hydroxylated α-Al2O3(0001) slab bearing 15.3 bridging OH per square nanometer of surface, band of the bend of OH bonded to two Al (the higher in wavenumber of 2 such; 4 modes per cell) at the reacting site before the step O-H* + Hf(OMe)4 → O-Hf(OMe)3* + MeOH, supercell cross-section 1.4 nm²
functional: r2SCAN+rVV10
remark: such values missed their lab check in r2SCAN+rVV10
lowest harmonic normal-mode frequency within the band: 888 cm^-1
harmonic wave number of the uppermost mode in the band: 967 cm^-1
harmonic infrared absorption frequency for surface-normal polarisation: 936 cm^-1
harmonic frequency ω as probed by a surface-parallel IR field: 941 cm^-1

gas-phase dissociative electron attachment e⁻ + GaH(NMe2)2 → Ga(NMe2)2⁻ + H
functional: r2SCAN-D4//ωB97X-D3(BJ)
remark: not checked against measurements
thermochemical onset at 0 K: 1.77 eV

w-CoO(0001) with a bridging OH density of 5.7 × 10¹⁴ cm⁻² (Co native oxide model), reaction O-H* + MoO2Cl2 → O-MoO2Cl* + HCl at a full inhibitor layer of acetic acid (bound by AcOH + OH* → C2H3O2* + H2O; 5.7 per nm²), less one molecule per cell,, 1.40 nm² surface unit cell, gas-phase pressure of 10 Pa
functional: transition-state theory on rev-vdW-DF2//r2SCAN+rVV10
remark: not checked against measurements; this method nearly closes the oxide's gap; with estimated vibrations
Arrhenius activation energy for desorption of the gaseous product at 400 °C: 0.39 eV
base-10 logarithm of the product desorption rate constant in s⁻¹ at 400 °C: 12.1

short-circuited metal-ferroelectric-metal capacitor of P4mm PbTiO3(001) with SrO-terminated SrRuO3(001) as the metal, 17 cation planes thick, ending in TiO2, cubic perovskite SrRuO3 strained to fit the film, abrupt single-domain model, with Hf in place of all the outermost cations at its top interface, polarized toward the top interface
functional: r2SCAN+rVV10
remark: not checked against measurements; a band edge is near the Fermi level in r2SCAN+rVV10, so carriers may spill into the film
Pz(film center)/Pz(bulk): 65 %

Σ49 (9-14)[11-2] symmetric tilt grain boundary in fcc Al
functional: PBEsol
remark: the same calculation in r2SCAN missed its lab check
grain boundary energy per unit area: 0.605 J/m^2

gas-phase reaction AsH2(NCO) → AsH2 + NCO
functional: a collision-limit estimate on ωB97M(2)//PBE0-D3(BJ)
remark: not checked against measurements
upper-bound log10 k(p→∞) at 200 °C, with k in s⁻¹: -17.1
upper-bound log10 k(p→∞) at 300 °C, with k in s⁻¹: -11.0
upper-bound log10 k(p→∞) at 400 °C, with k in s⁻¹: -6.8

threefold-coordinated Si atom bonded to two N and one O, close to the Si2N2O/Si(001) interface, 3.4 Å into the amorphous Si2N2O from interface 2, total charge 0, reaction: Si-F + H2O → Si-OH + HF
functional: HISS
remark: one path at one site in one model; the end differs between HSE06 and r2SCAN; not checked against measurements
activation energy of the reverse reaction: 1.41 eV
reaction energy: 0.22 eV

gas-phase dissociative ionization e⁻ + GeCl3(StBu) → GeCl3 + StBu⁺ (rearranged) + 2 e⁻
functional: B2GP-PLYP-D3(BJ)//ωB97X-D3(BJ)
remark: not checked against measurements
thermochemical onset at 0 K: 9.50 eV

amorphous In-Ga-Zn-O (In:Ga:Zn = 1:3:2), O atom (bonded to 2 Ga and 1 Zn; 2.87 Å from the defect) at interstitial H (charge +1; as a hydroxyl; nearest metals Ga at 2.5 Å, Zn at 2.6 Å, Zn at 2.6 Å, Zn at 2.7 Å and Zn at 2.7 Å)
functional: LAK on r2SCAN geometries
remark: such values missed their lab check; a learned potential made the glass
C_Q(¹⁷O): 4.45 MHz

adsorbate-free hexagonal La2O3(0001) surface, reaction La* + 3 HCl(g) + 2 PMe3(g) → La vacancy holding 3 H + LaCl3(PMe3)2(g) at a top La atom (originally bonded to 6 O), 1.20 nm^2 surface supercell
functional: ωB97M-V//r2SCAN+rVV10
remark: not checked against measurements; the last uptake includes an O atom's return to its site
total reaction energy per atom removed: -3.13 eV

bare Co(0001) surface, MoO2Cl2 adsorbed on a full inhibitor layer of acetic acid (bound by AcOH → C2H3O2* + ½ H2; 6.8 per nm²), simulation cell cross-section 1.47 nm²
functional: transition-state theory on optB88-vdW//r2SCAN+rVV10
remark: not checked against measurements; the adsorbed precursor is ionized, so this holds only at about one per cell; with estimated vibrations
Arrhenius parameter Ea of molecular desorption at 400 °C: 0.59 eV
250 °C rate constant for desorption as the intact molecule, as log10(k/s⁻¹): 10.7
400 °C rate constant for desorption as the intact molecule, as log10(k/s⁻¹): 12.0
550 °C rate constant for desorption as the intact molecule, as log10(k/s⁻¹): 12.8

reactant complex of the gas-phase ligand exchange MoO2F2 + SiH3N(CH3)2 → MoO2(N(CH3)2)F + SiH3F, total electron spin 0
functional: ωB97X-D3(BJ)
interatomic distance R(Mo-F) for the bond cleaved during the reaction: 1.91 Å
MBO of the Mo–F bond that breaks in the reaction: 0.68
interatomic distance R(Si-N) for the bond cleaved during the reaction: 1.80 Å
MBO of the Si–N bond that breaks in the reaction: 0.82
d(Mo–N) for the bond formed by the reaction: 2.27 Å
Mayer bond order for the molybdenum–nitrogen bond established in the course of the reaction: 0.45

(111) ISF in zb-ZnSe0.5S0.5 (random alloy), no segregation
functional: HSE06 on r2SCAN geometries
remark: the same calculation in r2SCAN missed its lab check
fault energy per unit area: 9.0 mJ/m²

wurtzite AlN doped with O (6.25% of anion sites), charge-compensated by cation vacancies (2.08% of cation sites), (0001) film at +2% biaxial strain, Al47N45O3 cell, single domain
functional: PBEsol
remark: the same calculation in r2SCAN+rVV10 missed its lab check
piezoelectric modulus d33,f of a laterally clamped film along the surface normal: 7.18 pm/V

AlN(0001) with a mixed 3:1 NH2:NH3 termination, one group on every top Al atom, reaction Ru(tmm)(CO)3 → Ru(tmm)(CO)2* + CO (Ru(tmm)(CO)3 = tricarbonyl(trimethylenemethane)ruthenium), simulation cell cross-section 1.00 nm²
functional: ωB97M-V//r2SCAN+rVV10
remark: r2SCAN+rVV10 missed its lab check on barriers; the polar slab has an unscreened field; the saddle may be that of another motion
energy barrier with respect to the adsorbed state: 2.05 eV
ETS − E(separated reactants): 1.50 eV

tantalum metal in Im-3m, copper diffusion via vacancies, replacing tantalum, with a tantalum-site vacancy as its partner
functional: r2SCAN
Bader charge on Cu in the most stable configuration: -0.91 e
magnetic moment of Cu in the lowest-energy state: 0.0 μB
ground-state relaxation volume: -13.6 Å³
shortest Cu–Ta interatomic distance in the most stable configuration: 2.83 Å

gaseous SeF4, name: selenium tetrafluoride
functional: ωB97M-V without VV10//ωB97X-D3(BJ)
μ: 1.91 D

gas-phase dissociative electron attachment e⁻ + Al(allyl)3 → Al(allyl)2⁻ + allyl
functional: ωB97M-V//ωB97X-D3(BJ)
remark: not checked against measurements
thermochemical onset at 0 K: 1.51 eV

Cl-exchanged Si(111):H (one H per top Si atom) with 5.2 H per nm² converted to Cl, 1.15 nm^2 surface supercell
functional: r2SCAN+rVV10
broken back-bond count per simulation cell: 0.0

GaAs in F-43m, recoiling As atom, bonded to 4 Ga, 144-atom cell at 0 K, kicked along [-0.2 -1 -0.57], 29° from pointing at a bonded neighbour, on a line that passes 1.2 Å from the Ga atom 2.1 Å ahead, one trajectory after a recoil of 22.6 eV
functional: PBEsol on r2SCAN geometries
remark: not checked against measurements
excess potential energy ΔE_pot over the pristine lattice at the trajectory's highest-energy snapshot: 15.97 eV

gaseous MoO2Cl(OMe), name: chloro(methoxo)dioxomolybdenum
functional: ωB97X-D3(BJ)
Hirshfeld charge on Mo: 0.95 e
charge from Hirshfeld population analysis on each terminal O bound to the central Mo: -0.34 e
Hirshfeld charge on Cl: -0.19 e
total Hirshfeld charge of the OCH₃ ligand: -0.10 e

amorphous In-Ga-Zn-O (In:Ga:Zn = 1:2:1), O atom (neighbours Ga at 1.80 Å (which has 3 O), Zn at 1.93 Å (4 O), In at 2.18 Å (6 O); 4.39 Å from the defect) at an O vacancy holding one H (charge 0; as H on metal; the missing O was bonded to 1 In and 2 Ga; nearest metals Ga at 1.9 Å, In at 2.1 Å, Ga at 2.6 Å, Zn at 2.7 Å and In at 3.3 Å)
functional: r2SCAN
remark: a learned potential made the glass; this form is never the stable one in HSE06
s-orbital spin population in the atom's PAW sphere: 0.003 electrons
p-projected spin density integrated over the atomic PAW sphere: 0.038 electrons

a-InGaZnO4 model prepared by cooling at 270 K/ps, O atom (bonded to 3 In and 1 Ga; 3.11 Å from the defect) at interstitial H (charge -1; as a hydroxyl; nearest metals Ga at 2.4 Å, In at 2.5 Å, Zn at 2.5 Å, In at 2.8 Å and In at 2.8 Å)
functional: LAK on r2SCAN geometries
remark: such values missed their lab check; a learned potential made the glass; metals trap two of the electrons, and in HSE06 such forms are almost never as stable as charge +1; includes a lasting rearrangement of the glass
C_Q(¹⁷O): -2.23 MHz

reaction Al(EtCp)I* → AlI* + (EtCp)* on Al/Ir-terminated IrAl(110)
functional: RPBE//rev-vdW-DF2
remark: this method puts whole depositions too far uphill
reaction energy with each species adsorbed separately: -0.22 eV

BO adsorbed on the Ni/Si-terminated NiSi(111) surface
functional: rev-vdW-DF2
net Bader charge of the adsorbate: -1.24 e
work function shift on adsorption at 1 adsorbate per 1.16 nm²: 0.15 eV
largest harmonic frequency of the adsorbed species: 958 cm^-1

amorphous In-Zn-O with In:Zn = 2:1, O atom (of those within 4 Å) whose 1s level changes most at an O vacancy holding one H (charge +1)
functional: LAK ΔSCF on r2SCAN geometries
remark: not checked against measurements; a learned potential made the glass; some sites include a lasting rearrangement of the glass
O 1s ΔBE spread (1σ over 6 sites): 0.30 eV

4H-silicon carbide, complex formed by phosphorus substituting for carbon and nitrogen substituting for carbon, 4H polytype, charge 0, Cs symmetry, local vibrational mode: the only one, in a phonon gap
functional: r2SCAN
remark: its lab check passed, but had no case like this
harmonic wavenumber ν̃: 715 cm^-1
harmonic wavenumber for a supercell of 96 lattice sites with single-k-point sampling: 690 cm^-1
harmonic vibrational frequency with the defect's ¹⁴N replaced by ¹⁵N: 703 cm^-1

bare W(110) surface, MoCl5 adsorbed on a full inhibitor layer of hexanethiol (bound by HexSH → C6H13S* + ½ H2; 6.1 per nm²), simulation cell cross-section 1.48 nm²
functional: transition-state theory on rev-vdW-DF2//r2SCAN+rVV10
remark: not checked against measurements; each molecule is taken to wait as the bound ion; the adsorbed precursor is ionized, so this holds only at about one per cell; with estimated vibrations
Arrhenius parameter Ea of molecular desorption at 400 °C: 0.96 eV
250 °C rate constant for desorption as the intact molecule, as log10(k/s⁻¹): 7.6
400 °C rate constant for desorption as the intact molecule, as log10(k/s⁻¹): 9.7
550 °C rate constant for desorption as the intact molecule, as log10(k/s⁻¹): 11.0

cubic yttrium(III) oxide, aluminum substituting for yttrium, ground-state configuration in each charge state
functional: DD-r2SCAN
remark: not checked against measurements
trap level Et − Ev (+/0): 1.62 eV
pressure coefficient of ε(+1/0) − EV: -10 meV/GPa
∂(E_CBM − ε(+1/0))/∂P: 39 meV/GPa

tetragonal (P42/nmc) HfO2 co-doped with 12.5 at.% La and 6.25 at.% Mo (cation basis), stress-free, Hf26La4Mo2O64 SQS supercell, one configuration
functional: r2SCAN
remark: the same calculation in r2SCAN+rVV10 missed its lab check; the tetragonal cell is distorted, and is tetragonal only on average
energy above the polar orthorhombic phase (Pca2_1): -18.8 meV per formula unit

P42/nmc-phase HfO2 whose cation sites are 6.25% Ca and whose O sites are 3.12% vacant, the vacancies compensating the dopant, stress-free, Hf30Ca2O62 SQS supercell, one configuration
functional: LDA
remark: the same calculation in r2SCAN+rVV10 missed its lab check; the tetragonal cell is distorted, and is tetragonal only on average
energy above the polar orthorhombic phase (Pca2_1): -16.2 meV per formula unit

SiH2CH2CHCH2* → CH2CHCH2* + SiH2* on Si-terminated NiSi2(111)
functional: harmonic transition-state theory on optB88-vdW//rev-vdW-DF2
remark: the same calculation in rev-vdW-DF2 missed its lab check on barriers; no saddle, as the path falls straight to the products
log10 kf(200 °C) in s⁻¹: 2.8
log10 kf(300 °C) in s⁻¹: 4.7
log10 kf(400 °C) in s⁻¹: 6.1
log10 of the site-normalized backward rate constant in s⁻¹ at unit coverages, 300 °C: 7.5